Simulation summary

| crystal | functional | remark | min. d(Cr-C) to the dissociating ligand, reactant structure [Å] | maximum Cr–C bond distance to the dissociating ligand in the undissociated reactant [Å] | Wiberg-Mayer bond order to the leaving group (total) | net charge on the dissociating ligand in the undissociated reactant from Bader analysis [e] | unrelaxed electronic dissociation energy [kJ mol⁻¹] |
|---|---|---|---|---|---|---|---|
| gas-phase reaction CrCp2 → CrCp + Cp | PBE0-D3(BJ) | a ground state's spin is unsure | 2.117 | 2.208 | 1.49 | -0.57 | 430 |